Calculated properties

Calculations on a sheet of HfNbSe4 with PBEsol yield a vacuum work function of 5.0 eV.
Calculations on a 2D sheet of CuCdAsBr (lattice fixed to that of CuZnAsBr) with PBE (remark: doubtful) yield a vacuum work function of 4.8 eV.
With WC, we obtain for a 2D sheet of FeSe (iron selenide) (remark: doubtful) a vacuum work function of 4.4 eV.
With RPBE, we obtain for a 2D sheet of CuSnO2 (copper tin oxide) (both in-plane lattice constants changed by +1.6%) (remark: doubtful) a vacuum work function of 5.1 eV.
With PBEsol, we obtain for a 2D sheet of FeTe (iron telluride) (remark: doubtful: the cells may be in different spin or electronic states, so their differences needn't come from the stated change) a vacuum work function of 4.3 eV.
Calculations on a 2D sheet of TiSTe (+1.5% in-plane uniaxial strain perpendicular to the shortest lattice vector) with PBEsol yield a vacuum work function of 5.1 eV.
With PBE+rVV10L, we obtain for a 2D sheet of FeGa2S4 (iron thiogallate) (both in-plane lattice constants changed by +2.25%) a vacuum work function of 4.4 eV.
Calculations on a 2D sheet of ordered Zr0.5Ti0.5Te0.75Se1.25 with r²SCAN yield a vacuum work function of 5.2 eV.
With HSE06, we obtain for a 2D sheet of SnTiSSe3 (remark: doubtful: this k-mesh is coarse for a metal) a vacuum work function of 6.2 eV.
With LDA, we obtain for a 2D sheet of HgGaSSe a vacuum work function of 6.2 eV.
Calculations on a 2D sheet of MnS2 (manganese disulfide) with PBE (remark: not the ground state; doubtful) yield a vacuum work function of 5.7 eV.
Calculations on a 2D sheet of SnP5 (tin phosphide) with r²SCAN yield a vacuum work function of 5.0 eV.
Calculations on a 2D sheet of GeSSe (both in-plane lattice constants changed by -1.5%) with LDA (remark: doubtful) yield a vacuum work function of 5.7 eV.
Calculations on a 2D sheet of ZrSnSe4 (zirconium tin selenide) (lattice fixed to that of TiSnSe4) with PBE yield a vacuum work function of 5.6 eV.
Calculations on a 2D sheet of ordered NbSeS0.5Te0.5 (+2% in-plane uniaxial strain perpendicular to the shortest lattice vector) with r²SCAN (remark: doubtful) yield a vacuum work function of 5.4 eV.
Calculations on a 2D sheet of GeSc2Te4 with PBE (remark: doubtful) yield a vacuum work function of 4.8 eV.
With HSEsol, we obtain for a 2D sheet of VSe2 (vanadium diselenide) (remark: doubtful: this k-mesh is coarse for a metal) a vacuum work function of 5.2 eV.
With RPBE, we obtain for a 2D sheet of HfSnS2Te2 (-1.5% in-plane uniaxial strain perpendicular to the shortest lattice vector) (remark: doubtful) a vacuum work function of 5.2 eV.
Calculations on a 2D sheet of YF (yttrium monofluoride) with r²SCAN yield a vacuum work function of 2.8 eV.
With PBE, we obtain for a 2D sheet of C (carbon) a vacuum work function of 4.3 eV.
With PBEsol, we obtain for a 2D sheet of TiVS4 (titanium vanadium sulfide) (lattice fixed to that of HfVS4) a vacuum work function of 6.0 eV.
Calculations on a 2D sheet of CoPS3 (cobalt phosphorus trisulfide) with PBEsol yield a vacuum work function of 4.8 eV.
With PBEsol, we obtain for a 2D sheet of FeScO2Cl2 (remark: not the ground state; doubtful) a vacuum work function of 6.6 eV.
With PBEsol, we obtain for a 2D sheet of In2Te3 (indium(III) telluride) (both in-plane lattice constants changed by +2%) a vacuum work function of 5.5 eV.
With LDA, we obtain for a 2D sheet of MoReS4 (molybdenum rhenium sulfide) (both in-plane lattice constants changed by +0.75%) a vacuum work function of 4.6 eV.
Calculations on a 2D sheet of TaMoTe4 (tantalum molybdenum telluride) with MS2 yield a vacuum work function of 5.1 eV.
With LDA, we obtain for a 2D sheet of WS2 (tungsten disulfide) (+6% uniaxial strain along the shortest lattice vector) a vacuum work function of 6.0 eV.
Calculations on a sheet of TiSeTe with PBE (remark: doubtful) yield a vacuum work function of 4.9 eV.
Calculations on a 2D sheet of TaMoSe4 (tantalum molybdenum selenide) (+2% in-plane uniaxial strain perpendicular to the shortest lattice vector) with PBEsol yield a vacuum work function of 5.5 eV.
With HSE06, we obtain for a 2D sheet of SnIn2Te4 (tin indium telluride) (lattice fixed to that of SnSc2Te4) (remark: doubtful: this k-mesh is coarse for a metal) a vacuum work function of 5.2 eV.
Calculations on a sheet of HfWS2Se2 (on the lattice of HfZrS2Se2) with PBE yield a vacuum work function of 5.2 eV.
Calculations on a 2D sheet of WSe2 (tungsten diselenide) with rev-vdW-DF2 yield a vacuum work function of 5.2 eV.